Crystal; System; Theory; Remark; ΔE_min of the bound states found relative to the separated reactants [eV]; Reaction energy from the most stable bound state found to the separated products [eV]
amorphous AlOF model; ligand transfer F* + AlCl3 → Cl* + AlFCl2, which hands Cl to a top Al atom (originally bonded to 4 F and 2 O), lateral cell area of 1.39 nm²; r2SCAN+rVV10; "not checked against measurements; one site of one small amorphous model; the starting site has a lower form"; -2.35; 2.45
LaF3 (0001); ligand transfer F* + HCl → Cl* + HF, which hands Cl to a top La atom (originally bonded to 9 F), lateral cell area of 1.33 nm²; RPBE//r2SCAN+rVV10; not checked against measurements; -0.29; 0.35
ZnF2 (110); ligand transfer F* + AlCl(CH3)2 → CH3* + AlFCl(CH3), which hands CH3 to a top Zn atom (originally bonded to 5 F), lateral cell area of 1.65 nm²; RPBE//r2SCAN+rVV10; not checked against measurements; -1.00; 1.26
CaF2(111); ligand transfer F* + HCl → Cl* + HF, which hands Cl to a top Ca atom (originally bonded to 7 F), 1.52 nm² cell; RPBE//r2SCAN+rVV10; not checked against measurements; -0.33; 0.34
α-AlF3(01-12) at its fivefold-coordinated site; ligand transfer F* + HI → I* + HF, which hands I to a top Al atom (originally bonded to 5 F), lateral cell area of 1.92 nm²; rev-vdW-DF2//r2SCAN+rVV10; not checked against measurements; -0.93; 1.47